DFT results

MnAl$_4$P$_4$Se in R3m was studied in HSE06, where its computed energy band gap equals 2.2 eV.